At the DFT (r2SCAN) level, a neutral Rh-on-Sn antisite (RhSn) in RhPtPdSn (Pmmm) (periodic cell with 32 atoms) shows a mean outward relaxation of the nearest neighbours around the defect of -0.035 angstrom and a maximum change in position of a host atom of 0.070 angstrom.